First-principles data

HSE06 hybrid DFT predicts that a Ca2Pt2In(100) slab (space group C2/c) (film 9.7 angstroms in thickness) has a theoretical band gap of 0.0 eV.

DFT (PBEsol) predicts that a neutral Sc interstitial in Ba2ScHfO6 (space group Fm-3m) (30-atom cell, from the pure elements) has a defect formation energy of -5.8 eV.

HISS predicts that the (010) surface of Ca6PdAu5 (space group Cmmm) (7.5 Å film) (remark: doubtful) has a density of states within about 0.2 eV of the Fermi level of 0.403 states/eV per atom.

SevenNet-0+D3(BJ) (machine-learned potential) predicts that Al_Hg (site 1 of 3) in CdHgTe2 (space group Pm) (1 out of 6) has a substitution energy of -0.6 eV.